Task: estimate the BLYP result for Zn2In2S5 [R3m].
Answer: unit-cell parameter a 3.997 Å and c lattice constant 47.890 Å
When it is measured, a = 3.85, c = 46.27 Å (IIIa, 300 K).

Task: estimate the PBEsol result for B1 lead selenide.
Answer: unit-cell parameter a 6.093 Å
Experimentally, PbSe (Fm-3m) has a = 6.122 Å (cubic).